r2SCAN run on PrCu4Al in Cmmm, (201) surface finished: γ_surf = 1.48 J/m²
r2SCAN run on MgPd3Sn in Cmcm, (001)-oriented surface finished: γ_surf = 1.09 J/m²
r²SCAN+U run on Cu2MgO4 in I41/amd, (103)-oriented surface finished: γ_surf = 1.09 J/m²
r2SCAN run on Ra3Al3N5 in C2/c, (001) surface (remark: may be polar) finished: γ_surf = 0.87 J/m²
r²SCAN+rVV10 run on ternary skutterudite Ge3Ir2Se3 in R-3, (31-42)-oriented surface finished: γ_surf = 1.39 J/m²
r2SCAN run on UCoSn in P-62m, (10-10)-oriented surface finished: γ_surf = 1.19 J/m²
r2SCAN run on PaZnGa in P63/mmc, (21-30)-oriented surface finished: γ_surf = 1.51 J/m²
r2SCAN run on Heusler LiNi2Ge in Fm-3m, (331) surface, no spin finished: γ_surf = 1.26 J/m²
r2SCAN run on rhodochrosite (MnCO3) in R-3c, (10-14) surface finished: γ_surf = 0.49 J/m²
r2SCAN run on LiNbO2 in P63/mmc, (0001)-oriented surface (remark: may be polar) finished: γ_surf = 2.28 J/m²
r2SCAN run on Ga3AlP4 in I-42m, (110)-oriented surface finished: γ_surf = 0.95 J/m²
r2SCAN run on Fe5Co3 in Im-3m, (321)-oriented surface finished: γ_surf = 2.93 J/m²